{"formula": "pyrochlore silver metaantimonate", "case": "Ag-site Mn, substitution level 1/8", "xc": "LDA+U", "remark": "doubtful: the moment doesn't fit the electron count, so bands are partly filled on this k-mesh", "net spin moment of the cell [μB]": 5.049, "largest spin moment on one atom [μB]": 4.780}
{"formula": "rutile GeO2", "sg": "P42/mnm", "case": "(001) surface, 7.3 Å film", "xc": "PBE", "mean distance to the nearest neighbour [Å]": 1.851, "distance between the film's outermost nuclei [Å]": 6.176}
{"formula": "FeCo4Ni", "sg": "P3m1, no. 156", "case": "Co-site Ga (site 4 of 4), doped with 25% gallium and biaxially strained by +1% in the (0001) plane", "xc": "PBEsol", "density of states within about 0.4 eV of the Fermi level [states/eV per atom]": 1.007, "spin polarisation near the Fermi level [%]": -33.06, "net spin moment of the cell [μB]": 7.033, "largest spin moment on one atom [μB]": 2.325}
{"formula": "Ga2Al2NAsP2", "sg": "Cm", "xc": "MACE-MPA-0 (machine-learned potential)", "volume [Å³ per atom]": 18}